DFT results

We ran Boltzmann equation in the hybrid HSE06 on K6MgCl8 in Fm-3m (temperature: 300) and found that its average lattice thermal conductivity at 300 K (HSE06) is 0.96 W m-1 K-1, its lowest principal lattice thermal conductivity (LTC) at 300 K from an HSE06 phonon BTE calculation is 0.96 W m-1 K-1, its ratio of maximum to minimum directional lattice thermal conductivity at 300 K from the Boltzmann transport equation with HSE06 is 1.00, its mean relative phonon linewidth at 300 K (BTE, HSE06) is 6.12 % and its off-diagonal fraction κ_OD/κ_L at 300 K from phonon Boltzmann transport at the HSE06 level is 30.00 %.